Computed values

Calculations on the reaction AcOH → OAc* + H* (by O-H scission; AcOH = acetic acid) on amorphous-like RuO2 layer on Ru(0001) with 3.8 surface OH per nm² (modelling Ru's native oxide) (A = 1.57 nm² per cell) with r²SCAN+rVV10 (remark: this method missed its lab check on barriers; a lower path may exist; one patch of a glass that a learned potential made; the saddle may be that of another motion) yield an E_TS − E_IS, with the adsorbed state as initial state (IS) of 0.53 eV and a transition-state energy relative to the separated reactants of -0.97 eV.
With HSE06-D3(BJ)//r²SCAN+rVV10 with a ωB97M-V cluster correction, we obtain for the etch step (*O)SiF3 + HCl(g) → *OH + SiClF3(g) (HCl breaking the last Si-O back bond; once the site has reacted with 1 HF) on a-SiO2 with a surface fluorine concentration of 4.1 at./nm² (at the Si atom initially coordinated to three F at 1.56, 1.57 and 1.57 Å and one O at 1.61 Å, breaking the 1.61 Å bond, 1.45 nm² supercell) (remark: r2SCAN+rVV10 missed its lab check on barriers; one patch of a glass that a learned potential made; one site of one small amorphous model; the surface is metastable, as it has a lower form) an E(TS) − E(adsorbed reactants) of 1.45 eV, a transition-state energy relative to the separated reactants of 1.26 eV and a backward activation energy E_a,b (adsorbed products as reference) of 1.35 eV.
Calculations on the ligand transfer F* + Hhfac → hfac* + HF, which hands hfac to a top Zn atom (originally bonded to 4 F and 1 O) on fluorinated wurtzite ZnO(10-10), with 11.9 F per nm² (1.34 nm² cell) with ωB97M-V//r²SCAN+rVV10 (remark: r2SCAN+rVV10 missed its lab check on barriers; a lower path may exist; the saddle may be that of another motion; the surface is metastable, as it has a lower form; this method's largest rise lies between other states) yield a forward activation barrier starting from the adsorbed reactant of 0.39 eV, a transition-state energy relative to the separated reactants of -0.54 eV, a transition-state energy relative to the adsorbed products of 0.12 eV and an overall barrier including desorption (largest rise from any state to a later one) of 0.55 eV.
With RPBE//r²SCAN+rVV10, we obtain for the ligand transfer F* + AlCl(CH3)2 → Cl* + AlF(CH3)2, which hands Cl to a top Al atom (originally bonded to 3 O and 3 F; already with 1 Cl in place of as many F) on α-Al2O3(0001) slab with a fluorinated surface holding 15.3 F per nm² (surface area of 1.37 nm² per cell) (remark: r2SCAN+rVV10 missed its lab check on barriers; a lower path may exist; a surface atom is also pulled from its site) a forward activation barrier starting from the adsorbed reactant of 1.79 eV, a transition-state energy relative to the separated reactants of 2.05 eV and a reverse barrier from an intermediate of 1.50 eV.
Calculations on the reaction H2(g) + Cl* → H* + HCl(g) (exchange with a surface group; the two bonds swap partners) at a surface Ge atom on Ge(111):Cl (A = 1.25 nm² per surface cell) with HSE06-D3(BJ)//r²SCAN+rVV10 with a ωB97M-V cluster correction (remark: not checked against measurements) yield a surface reaction barrier from the adsorbed reactant, E_act of 2.31 eV, a transition-state energy relative to the separated reactants of 2.27 eV and an energy barrier of the reverse surface reaction, from adsorbed products of 1.98 eV.
Calculations on the reaction N-H* + Hf(OiPr)4 → N-Hf(OiPr)3* + iPrOH (Hf(OiPr)4 = tetraisopropoxohafnium) at a full inhibitor layer of acetylacetone (enol) (bound by Hacac + NH2* → C5H7O2* + NH3; 3.4 per nm²) on a-Si3N4 surface bearing 4.3 NH2 groups and 4.3 NH groups per nm² (A = 1.16 nm² per cell) with optB88-vdW//r²SCAN+rVV10 (remark: not checked against measurements; crowded by its periodic images; from a constrained structure, not a true saddle; its edge-sharing tetrahedra may be unusually reactive; one patch of a glass that a learned potential made; the slab has a lower form) yield an E_TS − E_IS, with the adsorbed state as initial state (IS) of 5.63 eV.
With rev-vdW-DF2//r²SCAN+rVV10, we obtain for the reaction MoCl5 → MoCl4* + Cl* at a full inhibitor layer of butylphosphonic acid (bound by BuPO3H2 → PC4H10O3* + ½ H2; 5.6 per nm²) on bare TiN(100) (1.78 nm² cell) (remark: not checked against measurements; a surface atom is drawn up, over an unknown barrier; from a constrained structure, not a true saddle; the adsorbed precursor is ionized, so this holds only at about one per cell) an E_TS − E_IS, with the adsorbed state as initial state (IS) of 6.29 eV.
With RPBE//r²SCAN+rVV10, we obtain for the etch step (*Si)SiH2(OH) + H2O(g) → *SiH + SiH2(OH)2(g) (H2O breaking the last Si-Si back bond) on H-Si(111) surface with each top Si atom singly terminated (simulation cell of 1.15 nm²) (remark: r2SCAN+rVV10 missed its lab check on barriers) an E(TS) − E(adsorbed reactants) of 1.45 eV, a transition-state energy relative to the separated reactants of 1.31 eV and a backward activation energy E_a,b (adsorbed products as reference) of 2.06 eV.
With rev-vdW-DF2//r²SCAN+rVV10, we obtain for the ligand transfer O* + SO2Cl2 → O-SO2Cl* + Cl*, which hands Cl to a top Ti atom (originally bonded to 5 O) on bare rutile TiO2(110) (1.15 nm² cell) (remark: not checked against measurements; a higher saddle may lie on the way; sensitive to the slab's thickness; the barrier may be largely the molecule's release from another site) a forward activation barrier starting from the adsorbed reactant of 1.56 eV, a transition-state energy relative to the separated reactants of 0.78 eV, a reverse activation energy of 2.75 eV and an overall activation barrier (maximum energy increase from any state to a subsequent one) of 1.56 eV.
With rev-vdW-DF2//r²SCAN+rVV10, we obtain for the reaction Mo(PhEt)2 → Mo(PhEt)* + PhEt* (Mo(PhEt)2 = bis(ethylbenzene)molybdenum) at a full inhibitor layer of butanethiol (bound by BuSH → C4H9S* + ½ H2; 5.9 per nm²), less one molecule per cell, on clean (110) surface of molybdenum (A = 1.54 nm² per cell) (remark: not checked against measurements; from a constrained structure, not a true saddle; the inhibitors move aside, over an unknown barrier) an E_TS − E_IS, with the adsorbed state as initial state (IS) of 8.72 eV.
With HSE06-D3(BJ)//r²SCAN+rVV10, we obtain for the reaction H* + H* → H2(g) (recombinative desorption) at neighbouring atoms of two dimers in one row (Ge-H and Ge-H) on otherwise clean silicon (001)-(2×1) surface (A = 2.36 nm² per surface cell) (remark: r2SCAN+rVV10 missed its lab check on barriers; a state with two lone dangling bonds may have a lower, spin-polarized form) a reaction barrier of 1.71 eV and an energy barrier of the reverse surface reaction, from adsorbed products of 0.67 eV.
With HSE06-D3(BJ)//r²SCAN+rVV10, we obtain for the reaction AsH3(g) → AsH2* + H* (dissociative adsorption; AsH2 goes to the Si atom and H to the P atom) at the two atoms of one dimer (bare Si and bare P) on clean Si(001)-2×1 (2.36 nm² cell) (remark: r2SCAN+rVV10 missed its lab check on barriers; its electronic state is in doubt; the adsorbed state is at another site) a surface reaction barrier from the adsorbed reactant, E_act of 1.06 eV.
Calculations on the reaction O-H* + O-Hf(NEtMe)3* → (O)2Hf(NEtMe)2* + HNEtMe (later ligand exchange; following O-H* + Hf(NEtMe)4 → O-Hf(NEtMe)3* + HNEtMe; the grafted Hf is bonded to two O and one OH of the surface) on hydroxylated monoclinic HfO2(001), with 7.6 bridging OH per nm² (1.06 nm² cell) with ωB97M-V//r²SCAN+rVV10 (remark: r2SCAN+rVV10 missed its lab check on barriers) yield a reaction barrier of 0.61 eV, an energy barrier of the reverse surface reaction, from adsorbed products of 1.31 eV and an overall energy barrier including desorption (largest rise from any state to a later one) of 1.42 eV.
With rev-vdW-DF2//r²SCAN+rVV10, we obtain for the reaction SiHCl3(g) → SiCl3* + H* (dissociative adsorption) at two neighbouring atoms of a step's edge (bare Si and bare Si) on H-precovered 4H-SiC(000-1) surface with bilayer steps, bare only where the reaction needs open sites (A = 2.62 nm² per surface cell) (remark: r2SCAN+rVV10 missed its lab check on barriers; a barrierless path may exist; a spin crossing wasn't calculated; a structure isn't fully relaxed; its electronic state is in doubt) a surface reaction barrier from the adsorbed reactant, E_act of -0.01 eV, a transition-state energy relative to the separated reactants of -0.45 eV, a reverse activation energy of 2.64 eV and an effective energy barrier (largest climb from any state to any later state on the path) of 0.00 eV.
With r²SCAN+rVV10, we obtain for the reaction Ru(chd)(CO)3 → RuC9H8O3* (in which its Ru-C bond parts; Ru(chd)(CO)3 = tricarbonyl(1,3-cyclohexadiene)ruthenium) on clean (111) surface of platinum (A = 1.07 nm² per cell) (remark: this method missed its lab check on barriers; its electronic state is in doubt; the adsorbed molecule has a nearly broken bond; the saddle may be that of another motion) an E_TS − E_IS, with the adsorbed state as initial state (IS) of 2.41 eV.
Calculations on the reaction Ge2H6(g) → GeH3* + GeH3* (dissociative adsorption; GeH3 goes to the Ge atom and GeH3 to the Si atom) at the two atoms of one dimer (bare Si and bare Ge) on otherwise H-terminated Si0.75Ge0.25(001)-(2×1), coherently strained to Si (−1.0% strain) (A = 2.36 nm² per surface cell) with r²SCAN+rVV10 (remark: this method missed its lab check on barriers; one random arrangement of the alloy) yield a surface reaction barrier from the adsorbed reactant, E_act of 0.81 eV, a transition-state energy relative to the separated reactants of 0.22 eV and an effective energy barrier (largest climb from any state to any later state on the path) of 0.81 eV.